{"formula": "a single Ge adatom on W(100)", "xc": "r²SCAN+rVV10", "remark": "this method missed its lab check on barriers; the slab's magnetism may be an artefact", "ΔE_hop, easy direction [eV]": 1.756, "second-lowest directional hopping barrier for surface diffusion [eV]": 1.905, "activation barrier for atomic exchange between the adatom and the surface layer [eV]": 2.330}
{"formula": "F/1T-ZrS2 monolayer (single adatom)", "xc": "r²SCAN+rVV10", "remark": "this method missed its lab check on barriers; may depend on the cell and k-mesh", "ΔE_hop, easy direction [eV]": 0.724}
{"formula": "isolated Mn(ads) on biaxially strained Cu(111) (ε = −1.5%, compressive)", "xc": "RPBE", "remark": "not checked against measurements", "ΔE_hop, easy direction [eV]": 0.024}
{"formula": "a single Pt adatom on bare InAs(110)", "xc": "rev-vdW-DF2", "remark": "the same calculation in r2SCAN+rVV10 missed its lab check on barriers; the adatom is metastable, as it's lower once it enters or rearranges the surface; it may sink or react before it hops; probably depends on the cell's size", "ΔE_hop, easy direction [eV]": 0.392}
{"formula": "Ni_1 on clean TiC(100)", "xc": "RPBE", "remark": "the same calculation in r2SCAN+rVV10 missed its lab check on barriers", "ΔE_hop, easy direction [eV]": 0.107}
{"formula": "single Nb adatom on the Ta(110) surface", "xc": "DFT-PBEsol", "remark": "the same calculation in r2SCAN+rVV10 missed its lab check on barriers; functionals disagree on its spin", "ΔE_hop, easy direction [eV]": 0.443}
{"formula": "lone niobium adatom on monolayer WSe2", "xc": "DFT-PBEsol", "remark": "the same calculation in r2SCAN+rVV10 missed its lab check on barriers; a closer site of lower spin may have been missed; the adatom is metastable, as it's lower once it enters or rearranges the surface", "ΔE_hop, easy direction [eV]": 0.695}
{"formula": "a single Sb adatom on bare TiN(111), ending in Ti", "xc": "rev-vdW-DF2", "remark": "the same calculation in r2SCAN+rVV10 missed its lab check on barriers; the search for paths was incomplete; the program warned about an electronic state", "ΔE_hop, easy direction [eV]": 0.087}
{"formula": "a single B adatom on bare cubic TaN(100), distorted", "xc": "r²SCAN+rVV10", "remark": "this method missed its lab check on barriers; the adatom is metastable, as it's lower once it enters or rearranges the surface; it may sink or react before it hops; the slab's magnetism may be an artefact; a soft, vacancy-free slab, unlike the real crystal", "ΔE_hop, easy direction [eV]": 2.077, "second-lowest directional hopping barrier for surface diffusion [eV]": 2.215}
{"formula": "single adatom of Co on the Ir(111) substrate capped with one pseudomorphic Cu layer", "xc": "DFT-PBEsol", "remark": "not checked against measurements; the added element's arrangement is assumed", "ΔE_hop, easy direction [eV]": 0.110}
{"formula": "adsorbed Ti monomer on Mo(110) stretched biaxially by 3%", "xc": "DFT-PBEsol", "remark": "not checked against measurements", "ΔE_hop, easy direction [eV]": 0.306}
{"formula": "W/Mo(2 ML)/Ru(0001) (single adatom, pseudomorphic film)", "xc": "RPBE", "remark": "not checked against measurements; the adatom is partly embedded, or the surface buckles under it; the added element's arrangement is assumed", "ΔE_hop, easy direction [eV]": 0.394, "second-lowest directional hopping barrier for surface diffusion [eV]": 0.397}
{"formula": "a single Al adatom on Nb(110)", "xc": "DFT-PBEsol", "remark": "the same calculation in r2SCAN+rVV10 missed its lab check on barriers", "ΔE_hop, easy direction [eV]": 0.300}
{"formula": "single Sb adatom on the Ni(111) surface", "xc": "RPBE", "remark": "the same calculation in r2SCAN+rVV10 missed its lab check on barriers", "ΔE_hop, easy direction [eV]": 0.072}
{"formula": "a single Mg adatom on Pt(100)", "xc": "DFT-PBEsol", "remark": "the same calculation in r2SCAN+rVV10 missed its lab check on barriers", "ΔE_hop, easy direction [eV]": 0.763, "activation barrier for atomic exchange between the adatom and the surface layer [eV]": 1.104}
{"formula": "single Au adatom on the Rh(100) surface", "xc": "r²SCAN+rVV10", "remark": "this method missed its lab check on barriers; the program warned about an electronic state", "ΔE_hop, easy direction [eV]": 0.614}
{"formula": "single S adatom on clean tetragonal W2N(001) (β-Mo2N structure)", "xc": "rev-vdW-DF2", "remark": "the same calculation in r2SCAN+rVV10 missed its lab check on barriers; the surface is metastable, as it has a lower form", "ΔE_hop, easy direction [eV]": 1.297, "second-lowest directional hopping barrier for surface diffusion [eV]": 1.643}
{"formula": "a single Zr adatom on monolayer WS2", "xc": "r²SCAN+rVV10", "remark": "this method missed its lab check on barriers; the adatom is metastable, as it's lower once it enters or rearranges the surface", "ΔE_hop, easy direction [eV]": 0.481}
{"formula": "a single Sb adatom on Si(111), with one Cl on each top Si atom", "xc": "DFT-PBEsol", "remark": "the same calculation in r2SCAN+rVV10 missed its lab check on barriers; a barrier under about 0.01 eV isn't resolved; the adatom is metastable, as it's lower once it enters or rearranges the surface", "ΔE_hop, easy direction [eV]": 0.007}
{"formula": "single Pb adatom on the Pd(100) surface", "xc": "RPBE", "remark": "the same calculation in r2SCAN+rVV10 missed its lab check on barriers; the slab's magnetism may be an artefact", "ΔE_hop, easy direction [eV]": 0.577, "activation barrier for atomic exchange between the adatom and the surface layer [eV]": 0.913}
{"formula": "a single Nb adatom on bare NiSi(010), in the setting Pnma, whose b is the shortest axis", "xc": "rev-vdW-DF2", "remark": "the same calculation in r2SCAN+rVV10 missed its lab check on barriers; the adatom is only metastable, as it can enter the surface; the thin slab distorts; the surface is metastable, as it has a lower form", "ΔE_hop, easy direction [eV]": 1.993}
{"formula": "a single Ru adatom on monolayer 1T-HfSe2", "xc": "r²SCAN+rVV10", "remark": "this method missed its lab check on barriers; the search for paths was incomplete; assumes that the spin changes freely along the path", "ΔE_hop, easy direction [eV]": 0.948}
{"formula": "a single F adatom on Al(100)", "xc": "RPBE", "remark": "the same calculation in r2SCAN+rVV10 missed its lab check on barriers", "ΔE_hop, easy direction [eV]": 0.112}